Crystal, Case, Theory, Remark, Result
"H-covered Si(001)-2×1, strained by −3.0% in its plane", "reaction SiH4(g) + H* → SiH3* + H2(g) (exchange with a surface group; the molecule's Si atom gives one of its own H atoms to the leaving group, and takes the surface's) at a surface Si atom, 2.22 nm² cell", HSE06-D3(BJ)//r²SCAN+rVV10, not checked against measurements, "surface reaction barrier from the adsorbed reactant, E_act 2.38 eV; saddle-point energy relative to the separated reactants 2.17 eV; reverse reaction barrier relative to the adsorbed product state 2.51 eV; overall reaction barrier, maximum energy rise from any state to a subsequent state, including product desorption 2.38 eV"
a-HfO2 with 6.7 F/nm², "etch step *HfF5 + HCl(g) → *HfF5-Cl + H (on 1 O) (HCl splitting its H-Cl bond), at a site where one Hf atom starts bonded to F at 1.89, F at 2.06, F at 2.09, F at 2.15, F at 2.16, O at 1.96 Å, 1.19 nm² cell", RPBE//r²SCAN+rVV10, "not checked against measurements; one patch of a glass that a learned potential made; one site of one small amorphous model; the surface is metastable, as it has a lower form", "forward activation barrier starting from the adsorbed reactant 0.33 eV; transition-state energy vs. reactants at infinite separation 0.45 eV; reverse activation energy 0.24 eV; overall activation energy, taken as the largest climb from any state to a later one 0.45 eV"
"clean Si(001)-2x1, Ge top layer", "reaction GeH4(g) → GeH3* + H* (dissociative adsorption) at the two atoms of one dimer (bare Ge and bare Ge), 2.36 nm² surface cell", r²SCAN+rVV10, this method missed its lab check on barriers, "surface reaction barrier from the adsorbed reactant, E_act 0.61 eV; saddle-point energy relative to the separated reactants 0.23 eV; reverse activation energy 1.95 eV; overall reaction barrier, maximum energy rise from any state to a subsequent state 0.61 eV"
Br/Ge(001)-(2×1), "reaction H2(g) + Br* → H* + HBr(g) (exchange with a surface group; the two bonds swap partners) at a surface Ge atom, 2.56 nm² surface cell", RPBE//r²SCAN+rVV10, not checked against measurements, "surface reaction barrier from the adsorbed reactant, E_act 2.18 eV; saddle-point energy relative to the separated reactants 2.21 eV; reverse reaction barrier relative to the adsorbed product state 1.76 eV"
"hydroxylated α-Al2O3(0001), with 15.3 bridging OH per nm²", "reaction O-AlMe2* + H2O → O-AlMe(OH)* + CH4 (co-reactant's ligand exchange; following O-H* + AlMe3 → O-AlMe2* + CH4; the grafted Al is bonded to one O and one OH of the surface), 1.37 nm² cell", HSE06-D3(BJ)//r²SCAN+rVV10, r2SCAN+rVV10 missed its lab check on barriers, "surface reaction barrier from the adsorbed reactant, E_act 0.62 eV; saddle-point energy relative to the separated reactants -0.05 eV; reverse reaction barrier relative to the adsorbed product state 1.63 eV"
β-phase Si3N4(0001) with surface group densities of 6.0 nm⁻² (NH2) and 6.0 nm⁻² (NH), "reaction N-H* + SiI4 → N-SiI3* + HI (first ligand exchange), 1.50 nm² surface cell", RPBE//r²SCAN+rVV10, r2SCAN+rVV10 missed its lab check on barriers; a lower path may exist, "surface reaction barrier from the adsorbed reactant, E_act 1.61 eV; saddle-point energy relative to the separated reactants 1.86 eV; reverse reaction barrier relative to the adsorbed product state 1.08 eV; overall reaction barrier, maximum energy rise from any state to a subsequent state, including product desorption 1.86 eV"
"dried amorphous SiO2, with strained, exposed Si and 1.4 free OH per nm²", "reaction BCl3 → BCl2* + Cl*, 1.45 nm² cell", optB88-vdW//r²SCAN+rVV10, r2SCAN+rVV10 missed its lab check on barriers; one patch of a glass that a learned potential made; the slab has a lower form, "E_TS − E_IS, with the adsorbed state as initial state (IS) 0.30 eV; E_TS − E(separated reactants) -0.30 eV"
hydroxylated monoclinic ZrO2(-111) facet bearing 4.5 bridging OH groups per square nanometer, "reaction Ru(chd)(CO)3 → Ru(chd)(CO)2* + CO (Ru(chd)(CO)3 = tricarbonyl(1,3-cyclohexadiene)ruthenium), 1.33 nm² supercell", ωB97M-V//r²SCAN+rVV10, r2SCAN+rVV10 missed its lab check on barriers, "E_TS − E_IS, with the adsorbed state as initial state (IS) 1.48 eV; E_TS − E(separated reactants) 0.57 eV"
Au(111) with 3.4 Cl/nm² on the terrace, "etch step *AuCl + *Cl → AuCl2(g) (the Au is an adatom, and takes Cl from the terrace), 1.16 nm² surface cell", RPBE//r²SCAN+rVV10, not checked against measurements; the saddle may be that of another motion, "ΔE‡ 0.07 eV; activation energy of the reverse reaction, measured from the adsorbed products 0.84 eV"
otherwise H-terminated GaN(000-1), "reaction CH3* + H* → CH4(g) (recombinative desorption) at two neighbouring top atoms (N-CH3 and N-H), 0.75 ML H coverage, 1.05 nm² surface cell", RPBE//r²SCAN+rVV10, r2SCAN+rVV10 missed its lab check on barriers; a higher saddle may lie on the way; a spin crossing wasn't calculated; the saddle covers only part of the step, "forward reaction barrier, E_a,fwd 3.71 eV"
clean W(110) surface, "reaction Si(nBu)(OH)3 → C4H11O3Si* + H* (by O-H scission; Si(nBu)(OH)3 = butyltrihydroxysilane), 1.13 nm² supercell", RPBE//r²SCAN+rVV10, r2SCAN+rVV10 missed its lab check on barriers; the adsorbed molecule has a nearly broken bond, "E_TS − E_IS, with the adsorbed state as initial state (IS) 0.35 eV"
Mo(110) clean surface, "reaction SiMe3* → SiMe2* + Me* (further dissociation; following SiMe3(NMe2) → SiMe3* + NMe2*; the grafted Si is bonded to three Mo of the surface), 1.12 nm² surface cell", rev-vdW-DF2//r²SCAN+rVV10, not checked against measurements, "forward reaction barrier, E_a,fwd 0.49 eV; reverse activation energy 0.42 eV"
amorphous Hf2Si2O5N2 network, "reaction Si-N + NH3 → Si-NH2 + H-N of one molecule with one Si-N bond, for the bond with the lowest-lying transition state identified", rev-vdW-DF2 on r²SCAN+rVV10 geometries, "barely checked against measurements; a learned potential made the glass; probably about 0.2 eV too low, to judge by coupled cluster on molecules; the search is unsure in glasses with a metal; a higher saddle may lie on the way; includes the molecule's move from another atom, where it may react more easily", reaction barrier measured from the molecule's most stable state beside the bond 0.38 eV
clean (100) surface of TiN, "reaction InCp → C5H4In* + H* (by C-H scission, with the H going to the surface's N; InCp = (cyclopentadienyl)indium), 1.16 nm² supercell", optB88-vdW//r²SCAN+rVV10, r2SCAN+rVV10 missed its lab check on barriers; its electronic state is in doubt, "E_TS − E_IS, with the adsorbed state as initial state (IS) 1.27 eV; E_TS − E(separated reactants) 0.49 eV"
Ru(0001) with 4.0 F/nm² on the terrace, "etch step *RuF + *F → RuF2(g) (the Ru is an adatom, and takes F from the terrace), 1.01 nm² surface cell", RPBE//r²SCAN+rVV10, not checked against measurements, "ΔE‡ 0.54 eV; activation energy of the reverse reaction, measured from the adsorbed products 0.21 eV"